Computed values

Pd6Au3Sb [P21/m] was studied in DFT-r2SCAN, where its atomic volume equals 16 Å3/atom.
Within r²SCAN+rVV10, orthorhombic Rb₂NaVSe₄ [Fddd] is found to have an atomic volume of 33 Å3/atom.
Within DFT-r2SCAN, ScAgAl2 [P4/mmm] is found to have an atomic volume of 18 Å3/atom.
monoclinic Ca₃Ga₂Ge₄ [C2/m] was studied in DFT-r2SCAN, where its atomic volume equals 22 Å3/atom.
tetragonal Ni₁₂Zn₃Al [P4/mmm] was studied in DFT-r2SCAN, where its atomic volume equals 11 Å3/atom.
Within DFT-r2SCAN, orthorhombic BaIn₄Ga [Cmcm] is found to have an atomic volume of 28 Å3/atom.
monoclinic Sr₆Ag₂O [P2₁/c] was studied in DFT-r2SCAN, where its atomic volume equals 34 Å3/atom.
Within DFT-r2SCAN, monoclinic ordered Cd₀.₅Zn₀.₅S [Cm] is found to have an atomic volume of 22 Å3/atom.